Simulation summary

[r2SCAN+D4] orthorhombic MgZn2S2Te(100) slab (No. 44), d_slab = 10.0 Å: CBM depth below vacuum = 3.2 eV
[optB86b-vdW] B5P2AsSb2 (Imm2), (010) surface, 6.8 Å film: CBM depth below vacuum = 4.9 eV
[r²SCAN] VNbO4 (C2/m), (001) surface, 18.7 Å film: CBM depth below vacuum = 4.0 eV
[rSCAN] trigonal CaBe2P2(10-11) slab (No. 164), d_slab = 8.7 Å: CBM depth below vacuum = 2.7 eV
[vdW-DF3-opt2] RbCaSb, film, in (100) orientation,, thickness ≈ 11 Å, Mg substituted for the outermost Ca: CBM depth below vacuum = 3.0 eV
[PBEsol] LaNb2O6 (C2/m), (110) surface, 14.7 Å film: CBM depth below vacuum = 3.2 eV
[HSE06] orthorhombic Cd3Hg2S4Te(010) slab (No. 44), d_slab = 8.5 Å: CBM depth below vacuum = 4.2 eV
[r²SCAN] trigonal CsPbTlCl6(11-20) slab (No. 149), d_slab = 3.6 Å: CBM depth below vacuum = 4.3 eV